Computed values

At the DFT (PBEsol) level, CsCl-type PdCa (space group Pm-3m) shows a second-order elastic constant C<sub>44</sub> of 30.20 GPa, a direction-averaged Drude plasma frequency of 4.727 eV, a directionally averaged resistivity–mean free path product of 16.48 10⁻¹⁶ Ω m², a ν<sub>VRH</sub> of 0.350, a longitudinal sound speed in the polycrystalline material of 3.947 km s⁻¹ and a transverse sound velocity v<sub>t</sub> of the polycrystalline aggregate of 1.896 km s⁻¹.
At the PET-OMat-S (machine-learned potential) level, trigonal CaAl<sub>2</sub>C<sub>2</sub> (space group P-3m1) shows a second-order elastic constant C<sub>44</sub> of 101.3 GPa, a ν<sub>VRH</sub> of 0.163, a longitudinal sound speed in the polycrystalline material of 9.325 km s⁻¹, a transverse sound velocity v<sub>t</sub> of the polycrystalline aggregate of 5.916 km s⁻¹ and an elastic Debye temperature θ<sub>D</sub> of 820.9 K.
According to PET-OMAD-S (machine-learned potential), tetragonal TiTaVAl<sub>5</sub> (space group P4/mmm) has a second-order elastic constant C<sub>44</sub> of 95.84 GPa and a ν<sub>VRH</sub> of 0.247.
According to DFT (r2SCAN), fcc Au has a second-order elastic constant C<sub>44</sub> of 26.17 GPa, a direction-averaged Drude plasma frequency of 9.143 eV, a directionally averaged resistivity–mean free path product of 8.507 10⁻¹⁶ Ω m², a ν<sub>VRH</sub> of 0.443, a longitudinal sound speed in the polycrystalline material of 3.097 km s⁻¹ and a transverse sound velocity v<sub>t</sub> of the polycrystalline aggregate of 0.993 km s⁻¹. As measured, Au (Fm-3m) has a C44 of 42 GPa (fcc), a plasma energy of 9 eV (Drude, interband term separate), a Poisson's ratio of 0.4 (298 K), a longitudinal speed of sound of 3240 m/s (293 K, hard-drawn) and a transverse speed of sound of 1200 m/s (293 K, hard drawn).
According to PET-OMat-S (machine-learned potential), trigonal TaWMoP<sub>3</sub> (space group P3m1) has a second-order elastic constant C<sub>44</sub> of 181.1 GPa, a ν<sub>VRH</sub> of 0.235, a longitudinal sound speed in the polycrystalline material of 6.215 km s⁻¹, a transverse sound velocity v<sub>t</sub> of the polycrystalline aggregate of 3.659 km s⁻¹ and an elastic Debye temperature θ<sub>D</sub> of 489.7 K.
At the PET-OMAD-S (machine-learned potential) level, hexagonal CaCu<sub>5</sub> (space group P6/mmm) shows a second-order elastic constant C<sub>44</sub> of 47.62 GPa, a ν<sub>VRH</sub> of 0.304, a longitudinal sound speed in the polycrystalline material of 4.799 km s⁻¹, a transverse sound velocity v<sub>t</sub> of the polycrystalline aggregate of 2.548 km s⁻¹ and an elastic Debye temperature θ<sub>D</sub> of 347.8 K.
At the PET-OMAD-S (machine-learned potential) level, Al2PSb (space group R3m) shows a second-order elastic constant C<sub>44</sub> of 28.26 GPa, a ν<sub>VRH</sub> of 0.295, a Vickers hardness H<sub>V</sub> from an empirical formula of 4.571 GPa, a longitudinal sound speed in the polycrystalline material of 5.446 km s⁻¹, a transverse sound velocity v<sub>t</sub> of the polycrystalline aggregate of 2.938 km s⁻¹ and an elastic Debye temperature θ<sub>D</sub> of 336.3 K.
According to DFT (r2SCAN), VRuSi (space group F-43m) has a second-order elastic constant C<sub>44</sub> of 37.93 GPa, a direction-averaged Drude plasma frequency of 4.326 eV, a directionally averaged resistivity–mean free path product of 7.599 10⁻¹⁶ Ω m², a ν<sub>VRH</sub> of 0.420, a longitudinal sound speed in the polycrystalline material of 6.080 km s⁻¹ and a transverse sound velocity v<sub>t</sub> of the polycrystalline aggregate of 2.253 km s⁻¹.
At the DFT (r2SCAN) level, tetragonal ordered PdGe<sub>0.5</sub>Si<sub>0.5</sub> (space group P4/mmm) shows a second-order elastic constant C<sub>44</sub> of -26.30 GPa, a direction-averaged Drude plasma frequency of 6.778 eV, a Drude plasma frequency for light polarized in the basal plane of 6.774 eV, a c-axis unscreened plasma energy of 6.785 eV, a directionally averaged resistivity–mean free path product of 8.975 10⁻¹⁶ Ω m² and a resistivity–mean free path product in the basal plane of 9.159 10⁻¹⁶ Ω m².
According to DFT-LDA, cubic TiCu<sub>2</sub>Ga (space group Fm-3m) has a second-order elastic constant C<sub>44</sub> of 106.7 GPa and a ν<sub>VRH</sub> of 0.354.
At the PET-MAD-S 1.6 (machine-learned potential) level, LaRuC (space group P4/nmm) shows a second-order elastic constant C<sub>44</sub> of 31.84 GPa, a ν<sub>VRH</sub> of 0.288, a longitudinal sound speed in the polycrystalline material of 4.720 km s⁻¹, a transverse sound velocity v<sub>t</sub> of the polycrystalline aggregate of 2.577 km s⁻¹ and an elastic Debye temperature θ<sub>D</sub> of 319.1 K.
According to PET-MAD-S 1.6 (machine-learned potential), Pd2AuCuSn (space group P3m1) has a second-order elastic constant C<sub>44</sub> of 2.15 GPa and a ν<sub>VRH</sub> of 0.452.